{"formula": "InGaZnO₄ (amorphous, low density, 5.53 g/cm³)", "case": "O atom (bonded to 2 In, 1 Ga and 1 Zn; 3.98 Å from the defect) at an O vacancy (charge +2; the missing O was bonded to 3 In and 1 Ga; nearest metals Ga at 2.1 Å, In at 2.4 Å, In at 2.4 Å, In at 2.6 Å and In at 3.1 Å)", "xc": "LAK on r2SCAN geometries", "remark": "such values missed their lab check; a learned potential made the glass", "C_Q (e²qQ/h) of ¹⁷O [MHz]": 2.39}